1. wurtzite GaN (P63mc), interstitial Ir, charge 0, spin 1/2, about Cs symmetry, nucleus: Ga with 4 N at 1.91 to 2.06 Å and 1 Ir at 2.43 Å, 2.43 Å from the atom with the most spin, mean of 2 alike: r²SCAN on HSE06 geometries (remark: the isotropic part lacks core polarization; in a test radical the isotropic part was over 25% off the all-electron value) Fermi contact term for ⁶⁹Ga -91.3 MHz, b(⁶⁹Ga) (axial hf term, A∥ = a + 2b) 4.70 MHz